Simulation summary

Calculations on Pb2HgO2IBr (Cm) with r2SCAN+rVV10 yield an effective hole mass along a direction tilted 15° from the normal to the b–c plane of 0.71 m_e, a hole effective mass mh* at 15° from [001] of 1.5 m_e and an effective mass of holes in the b direction of 2.8 m_e.
Calculations on C16H12Cl2N2S3 (No. 15) with r2SCAN+rVV10 yield a hole effective mass along the c axis of 1.1 m_e and an effective mass of holes in the b direction of 15 m_e.
With r2SCAN+U, we obtain for Na4CrV3O8 (No. 12) a hole mass 8° off the a-axis of 1.8 m_e, an effective mass of holes in the b direction of 4.9 m_e and a mh* (8° from c*) of 12 m_e.
Calculations on HoBiI6 (No. 5) with r2SCAN+rVV10 yield a hole effective mass along a* of 1.1 m_e, a hole effective mass along the c axis of 1.7 m_e and an effective mass of holes in the b direction of 2.2 m_e.
With r2SCAN, we obtain for LiBaAlF6 (No. 14) a hole effective mass mh* at 9° to the [101] axis of 23 m_e.
Calculations on Sc2Ti2O5S2 (No. 139) with r2SCAN yield a mh* (ab plane) of 0.52 m_e.
Calculations on BaCaLaBiO6 (No. 2) with r2SCAN yield a mh* (7° from c*) of 1.4 m_e, a hole effective mass mh* at 12° to the [1−10] axis of 3.1 m_e and a hole effective mass mh* at 11° to the [110] axis of 6.5 m_e.
With r2SCAN+U, we obtain for CeBrCl2 (P21/m) an effective mass of holes in the b direction of 13 m_e.
With r2SCAN, we obtain for Ca2MnGaS5 (No. 36) an effective mass of holes in the b direction of 0.77 m_e, a hole effective mass along the a axis of 1.9 m_e and a hole effective mass along the c axis of 43 m_e.
Calculations on Cr(NH3)4ICl2 (No. 12) with r2SCAN+U+rVV10 yield a hole effective mass mh* at 22° from [001] of 9.5 m_e and a hole effective mass mh* at 6° to the [101] axis of 16 m_e.
Calculations on PbHg2UO6 (No. 148) with r2SCAN yield a mh* (ab plane) of 2.0 m_e and a hole effective mass along the c axis of 2.2 m_e.
With r2SCAN+rVV10, we obtain for CsAgPuSe3 (No. 63) a hole effective mass along the c axis of 0.73 m_e and a hole effective mass along the a axis of 4.1 m_e.
With r2SCAN, we obtain for KLiBeS2 (No. 119) a mh* (ab plane) of 1.1 m_e and a hole effective mass along the c axis of 2.7 m_e.
Calculations on Ba2Zn(BO3)2 (No. 12) with r2SCAN yield an effective mass of holes in the b direction of 0.76 m_e, a hole mass 13° off the a-axis of 2.3 m_e and a mh* (13° from c*) of 7.5 m_e.
Calculations on CaHfTi2O7 (No. 2) with r2SCAN yield a hole effective mass mh* at 9° to the [011] axis of 3.6 m_e, a hole effective mass mh* at 18° to the [11−1] axis of 6.6 m_e and a hole effective mass mh* at 9° to the [1−10] axis of 7.7 m_e.
Calculations on CrTa2F12 (No. 2) with r2SCAN+U+rVV10 yield a hole mass 2° off the a-axis of 27 m_e.
Calculations on RbBeScO3 (No. 11) with r2SCAN yield an effective mass of holes in the b direction of 1.6 m_e, a hole effective mass mh* at 8° to the [101] axis of 2.4 m_e and a hole effective mass mh* at 8° to the [10−1] axis of 8.9 m_e.
Calculations on C9H14Br2O2 (No. 2) with r2SCAN+rVV10 yield a mh* (9° from c*) of 8.9 m_e, a hole effective mass at 20° from the normal to the ac plane of 18 m_e and a hole mass 15° off the a-axis of 39 m_e.
Calculations on ZnNiMnO(PO4)2 (No. 62) with r2SCAN+U yield an effective mass of holes in the b direction of 2.8 m_e.
With r2SCAN+rVV10, we obtain for Cs2ReO2S2 (No. 15) an effective mass of holes in the b direction of 7.3 m_e, a hole effective mass mh* at 6° from [001] of 10 m_e and an effective hole mass along a direction tilted 6° from the normal to the b–c plane of 35 m_e.
Calculations on FePO4·2H2O (No. 14) with r2SCAN+U yield a hole mass 8° off the a-axis of 3.1 m_e, an effective mass of holes in the b direction of 8.7 m_e and a mh* (8° from c*) of 9.2 m_e.
With r2SCAN+U, we obtain for KCoSnO4 (P2/m) a hole mass 8° off the a-axis of 1.4 m_e, an effective mass of holes in the b direction of 3.2 m_e and a mh* (8° from c*) of 12 m_e.
Calculations on K4Ti4OBr12 (No. 12) with r2SCAN+U+rVV10 yield a hole mass 13° off the a-axis of 4.3 m_e, a mh* (13° from c*) of 6.3 m_e and an effective mass of holes in the b direction of 16 m_e.
Calculations on ordered Cs1.5Na0.5CuCl3 (No. 164) with r2SCAN+rVV10 yield a mh* (ab plane) of 6.1 m_e.